First-principles data

Formula, Symmetry, System, Functional, Remark, Result
substitutional defect Si_Ga in an unsupported GaTe sheet one monolayer thick, -, -, HSE06, -, stable defect charge q (EF = midgap) 1 e; maximum stable defect charge q_max 1 e; minimum stable defect charge q_min -1 e
beta-Ga2O3, C2/m, "F on O's site next to a vacancy of Ga, on the Ga site with 4 O neighbours at a mean 1.84 Å and the O site with 3 Ga neighbours at a mean 1.91 Å, net spin 1 μB at charge -1 and 0 μB at charge -2, in a metastable form at charge -1", HSE06 + one-dimensional multiphonon theory, "the carrier changes its orbital on the way; such values missed their lab check badly, and real capture can be far faster", "direct multiphonon electron capture cross-section at room temperature, charge state -1 1.6e-20 cm²; direct multiphonon electron capture cross-section at 150 K, charge state -1 8e-22 cm²; direct multiphonon electron capture cross-section at 450 K, charge state -1 1.4e-19 cm²; direct multiphonon rate coefficient for electron capture at room temperature into the defect with initial charge q = -1 3.7e-13 cm³/s; thermal activation energy of σn near 300 K, electron capture at q = -1 0.13 eV"
(0001)-oriented wurtzite AlN between shorted (111)-oriented platinum electrodes, -, "8 cation planes thick, fcc Pt strained to fit the film, abrupt single-domain model, with 1 N removed and 1 O added for each outermost cation at its top interface, at the top electrode", LDA on r²SCAN+rVV10 geometries, the same calculation in r2SCAN+rVV10 missed its lab check; an electrode reconstructed; includes any change in the interface's bonding, ΔφBn on switching P from pointing toward the electrode to pointing away from it 1.87 eV
Σ5 (310)[001] symmetric tilt grain boundary of Cu3Au-type Al3Sc with substitutional Mo on Sc sites, -, 1.89 at/nm² of solute, r²SCAN + Landauer transport, this method missed its lab check on pure metals' clean boundaries; may not be converged, "ΔγGB (specific resistance change from the clean GB) 0.2 fΩ m²; RA 1.99 fΩ m²; ⟨R⟩, average electron reflection probability 53.5 %; specific Landauer conductance (per unit area) 0.2689 ×10¹⁵ S/m²"
outward diffusion of B at the Nb(110) surface, -, "1.6 B atoms/nm², from its most stable site up to 2.15 Å deep to that on the surface", BEEF-vdW + harmonic transition-state theory on rescaled rev-vdW-DF2 geometries and vibrations, not checked against measurements, log10 of the rate coefficient in 1/s at 200 °C 3.1; log10 of the rate coefficient in 1/s at 300 °C 4.8; log10 of the rate coefficient in 1/s at 400 °C 6.1
Y2Si2O7 in the amorphous state, -, "reaction Y-O + NH3 → Y-NH2 + H-O of one molecule with one Y-O bond, one representative site: d(Y–O) = 2.3 Å, attacked Y neighbors 7 O, leaving O neighbors 1 Si + 3 Y, ∠Y–O–X = 98°, 105°, 129° from this bond", transition-state theory on r²SCAN+rVV10, not checked against measurements; a learned potential made the glass; other bonds change too; the attacked bond doesn't fully break; no tunnelling or back reaction, "lg A at 25 °C (prefactor A in s⁻¹, incl. ZPVE contribution) 13.8; lg A at 400 °C (prefactor A in s⁻¹, incl. ZPVE contribution) 13.2; lg A at 900 °C (prefactor A in s⁻¹, incl. ZPVE contribution) 13.1"
Ti-on-Ga substitutional defect near the amorphous Al2O3/amorphous InGa3Zn2O8 heterointerface, -, "within a-InGa3Zn2O8, 0.4 Å beyond interface 1, first shell of 4 O", HSE06, one site in one model; one charge is only metastable; the glass itself may hold the carrier, "+1/0 trap level above the valence band edge of amorphous InGa3Zn2O8 3.65 eV; separation between the amorphous InGa3Zn2O8 conduction-band edge and the +1/0 trap level, EC − Et -0.79 eV; +1/0 trap level above the valence band edge of amorphous Al2O3 3.39 eV; separation between the amorphous Al2O3 conduction-band edge and the +1/0 trap level, EC − Et 2.05 eV"
aluminum antimonide (AlSb), -, "Zr atom occupying an Al lattice site, defects of charge +1 at 1 × 10²⁰ cm⁻³, no scattering by free electrons or holes", PBEsol (partly with r²SCAN force constants) + T-matrix and Boltzmann transport, the same calculation in r2SCAN missed its lab check on dopants that give free carriers; the defect's scattering is probably a little low, loss of lattice thermal conductivity (LTC) at room temperature 61 %; added lattice thermal resistivity Δ(1/κL) at room temperature 38 m K/kW
second intermediate of Si–Si bond scission in SiH(SiH3)2–SiH3 (Si cluster model) by aqueous OH⁻, -, "6 further explicit waters, etchant at 1 mol/L, associative path; at this point: with the bond broken and a new group on the center", B3LYP-D4/C-PCM, -, silicon–silicon separation along the bond to the leaving group 4.182 Å; new Si–O bond length 1.670 Å; entering group–reaction centre–leaving group bond angle 43 °
hydroxylated h-La2O3(0001) with 10.0 OH nm⁻², -, "surface O atom (bonded to 3 La, and to Al of the adsorbate; 0.7 Å below the adsorbate-free surface's top heavy atom) beside the adsorbed product of the step O-AlMe(OiPr)* + H2O → O-Al(OH)(OiPr)* + CH4 (earlier: AlMe2(OiPr) monomer binds at O-H and loses Me as CH4), adsorbed at a surface density of 0.83 × 10¹⁴ per cm²", r²SCAN ΔSCF on r²SCAN+rVV10 geometries, "its lab check passed, but had no case like this; one of several forms of this termination; the surface is metastable, as it has a lower form; the substrate's O line converged slowly; the product may have lower forms; a little less sure, as it converged slowly", O 1s binding energy shift relative to the substrate peak 0.88 eV; final-state contribution to the O 1s core-level shift relative to the substrate peak 0.70 eV
pristine Cu(111), -, "C atom (bonded to 3 H and C; one of 6 alike) of intact adsorbed 2,2,6,6-tetramethyl-3,5-heptanedione (enol), adsorbed at a surface density of 0.67 × 10¹⁴ per cm²", RPBE ΔSCF on r²SCAN+rVV10 geometries, "its lab check passed, but had no case like this", "C 1s BE (vs. EF, one-point calibration to experiment) 284.73 eV"
the reaction MoH2Cp2* → MoH2(Cp)* + (Cp)* on Si-terminated tetragonal MoSi2(112) precovered with 19.4 Mo per nm², -, 1.65 nm² cell, rev-vdW-DF2, the surface itself rearranges; DFT didn't follow the whole path, "breaking Mo-C bond distance at the TS 2.90 Å; magnitude of the TS imaginary frequency with the slab atoms held fixed 97 1/cm; Q_ads^TS (Bader, net) -1.96 e; ZPE correction to the forward barrier -0.05 eV"
aluminum nitride (AlN), -, "B atom occupying an Al lattice site paired with an Y atom occupying an Al lattice site, charge -1, spin 1/2, about Cs symmetry, nucleus: N with 4 Al at 1.85 to 1.89 Å, 2.98 Å from the atom with the most spin", HSE06, -, a_iso(¹⁴N) 20.1 MHz; ¹⁴N anisotropic hyperfine constant b (A∥ = a + 2b) 1.87 MHz; ¹⁴N nuclear quadrupole coupling constant -0.28 MHz; asymmetry parameter η 0.74; N↑ − N↓ in the atom's Voronoi cell 0.047 electrons; net s-electron spin within the atom's projector augmented-wave sphere 0.007 electrons
layered hexagonal (held flat) GaN with Gd on 33.3% of the cation sites, -, "clamped to the wurtzite phase's (0001) plane at +2% biaxial strain, one quasi-random Ga32Gd16N48 cell", r²SCAN+rVV10, -, Ga effective coordination number 3.4; mean bond length at Ga sites 1.931 Å; Gd effective coordination number 4.3; mean bond length at Gd sites 2.265 Å; N effective coordination number 2.9; mean bond length at N sites 1.977 Å
W on Ga's site with added H near the interface of amorphous Al2O3 on β-Ga2O3(-201), -, 2.3 Å into the β-Ga2O3 from interface 1, TASK, one site in one model; shallow levels aren't counted; the passivant doesn't stay bonded at the defect; its depth differs with its charge, most stable charge state q with Fermi level at the valence-band maximum of β-Ga2O3 4 e; thermodynamically stable charge state with Fermi level at the conduction band edge of β-Ga2O3 0.00 e
amorphous oxide of Ga and Zn in the atomic ratio 2:1, -, "O atom (neighbours Ga at 1.83 Å (which has 4 O), Zn at 1.87 Å (3 O), Ga at 1.87 Å (5 O); 2.49 Å from the defect) at interstitial H (charge -1; as H on metal; nearest metals Ga at 1.6 Å, Zn at 1.9 Å, Ga at 3.0 Å, Ga at 3.3 Å and Ga at 3.6 Å)", HSE06 on r²SCAN geometries, such values missed their lab check; a learned potential made the glass; usually not the lowest form at this charge; includes a lasting rearrangement of the glass, ¹⁷O NMR quadrupolar coupling parameter C_Q 4.46 MHz; electric field gradient asymmetry parameter 0.27
hexagonal zirconium boride (ZrB2), P6/mmm, Fe_i diffusion, r2SCAN, -, Bader charge on Fe at the saddle point -0.29 e; magnetic moment of Fe at the transition state 0.56 Bohr magnetons; transition-state relaxation volume 16.6 Å³; minimum Fe-Zr distance at the transition state 1.96 Å; minimum Fe-B distance at the transition state 1.98 Å
Si(111)-H surface with 3.5 nm⁻² of additional adsorbed H on top of one H per top Si atom, -, "reaction 1/2 H2(g) → H(surface), 1.15 nm² slab cell", RPBE//r²SCAN+rVV10, "r2SCAN+rVV10 missed its lab check on metals; a rebuilt layer, which a real surface needn't reach", mean reaction energy between zero coverage and this coverage 0.25 eV; mean energy of reaction for raising the coverage from 1.7 per nm² to this value 0.16 eV
(001)-oriented polar orthorhombic Hf0.5Zr0.5O2 (space group Pca2_1) between short-circuited tantalum-terminated TaN(111) electrodes, -, "8-cation-layer single-domain film, chemically ordered alloy, rock-salt TaN electrodes strained to match it, abrupt interfaces, polarization relative to cubic fluorite, O-enriched top interface (1/2 atom added per outermost cation), polarized toward the bottom electrode", r²SCAN+rVV10, not checked against measurements; an electrode reconstructed; an electrode reconstructed in the reference capacitor; includes any change in the interface's reconstruction, uncorrected oxygen incorporation energy at the stoichiometric interface with respect to O2 at 0 K -5.47 eV per O added
gas-phase dissociative electron attachment e⁻ + ScCl2(NHtBu) → ScCl2 + NHtBu⁻, -, -, PBE0-D3(BJ)//ωB97X-D3(BJ), not checked against measurements, thermodynamic threshold energy at 0 K 3.56 eV
bixbyite In2O3, Ia-3, "C on O's site next to Ga on In's site, charge +2, C1 symmetry, local vibrational mode: the 3rd highest of 3 found about its light atoms, mainly a stretch of Ga-C", PBEsol at r²SCAN's lattice, "its lab check passed, but had no case like this", harmonic wavenumber ν̃ 781 1/cm
near-interface oxygen vacancy in a-La2O3/a-HfO2, -, "d = 5.4 Å from interface 1 into a-HfO2, local coordination 3 × Hf, EF = EV (a-La2O3), μ ref. O2 molecule", r2SCAN, one site in one model; not converged with the cell's size; not checked against measurements, E_form(q = +1) 3.31 eV
GaAs(110) (clean surface), -, "Ta atom (bonded to 5 Cl, and to As of the surface) of intact adsorbed TaCl5, adsorbed at a surface density of 0.74 × 10¹⁴ per cm²", HSE06 ΔSCF on r²SCAN+rVV10 geometries, "its lab check passed, but had no case like this; its calibration, in a metal, may not carry over; less sure, as electrons probably drifted into a level that the hole pulls down; less sure for a transition metal in a compound", "EB(Ta 4f7/2) (adsorbate-free surface E_vac = 0, calibrated to one experimental line) 31.24 eV"
amorphous oxide of Ga and Zn in the atomic ratio 1:1, -, "O atom (bonded to 2 Ga and 1 Zn; 3.53 Å from the defect) at interstitial H (charge +1; as a hydroxyl; nearest metals Ga at 2.4 Å, Zn at 2.6 Å, Ga at 3.2 Å, Zn at 3.4 Å and Zn at 3.6 Å)", r2SCAN, such values missed their lab check; a learned potential made the glass; includes a lasting rearrangement of the glass, ¹⁷O NMR quadrupolar coupling parameter C_Q 4.20 MHz; electric field gradient asymmetry parameter 0.82